DFT results

As measured, GaS (P63/mmc) has a refractive index of 2.715 (at 633 nm).
Task: estimate the r2SCAN meta-GGA result for beta-gallium monosulfide in P6_3/mmc (remark: of the electrons alone, at long wavelengths).
Answer: refractive index 2.36 and birefringence 0.408

As measured, LiNbO3 (R3c) has a refractive index of 2.29 (at 600 nm) and a size of the birefringence of 0.086 (single crystal, at 633 nm).
Task: estimate the HSE06+D3 result for ferroelectric LN (remark: of the electrons alone, at long wavelengths).
Answer: refractive index 2.14 and birefringence 0.0544